Calculated properties

Formula; Space group; Case; Theory; Remark; Result
RuCuAl6; Fm-3m; -; LDA (VWN); doubtful; density of states within about 0.2 eV of the Fermi level 0.426 states/eV per atom
TaTi3C2N2; I4/mmm; -; HISS; -; density of states within about 0.2 eV of the Fermi level 0.265 states/eV per atom
Fe2AlGe; P4/mmm; -; r2SCAN+SOC; -; "density of states within about 0.2 eV of the Fermi level 0.704 states/eV per atom; largest spin moment on one atom 0.166 μB; largest orbital moment on one atom, in size 0.010 μB"
NbTiMo2; F-43m; -; DFT (LDA); -; "density of states within about 0.2 eV of the Fermi level 0.999 states/eV per atom; mean Fermi velocity 5.540 10⁵ m/s"
AuSbSe2; R-3m; -; DFT (LDA); -; "density of states within about 0.2 eV of the Fermi level 0.329 states/eV per atom; mean Fermi velocity 8.274 10⁵ m/s"
TaN2F4; P-1; -; optB88-vdW; -; density of states within about 0.2 eV of the Fermi level 0.690 states/eV per atom
MgYZn2Pb; I-4m2; -; hybrid DFT (HSE06); -; density of states within about 0.2 eV of the Fermi level 0.190 states/eV per atom
Sc3ZnO; P63/m; -; DFT (LDA); -; density of states within about 0.2 eV of the Fermi level 1.043 states/eV per atom
Ta2W3N5; P-6m2; -; DFT (PBEsol); -; "density of states within about 0.2 eV of the Fermi level 0.382 states/eV per atom; shear modulus (Hill average) 203.6 GPa; Young's modulus (Hill average) 519.5 GPa; elastic constant C11 675.7 GPa; elastic constant C12 185.9 GPa; elastic constant C13 254.3 GPa"
SrCu5; F-43m; keeping the SrAu5 lattice; r2SCAN+SOC; -; density of states within about 0.2 eV of the Fermi level 0.472 states/eV per atom
ZrNiAgAl; P-6m2; -; DFT (r2SCAN); -; density of states within about 0.2 eV of the Fermi level 0.518 states/eV per atom
Zr4TiGa; P4/mmm; -; DFT (r2SCAN); -; density of states within about 0.2 eV of the Fermi level 1.087 states/eV per atom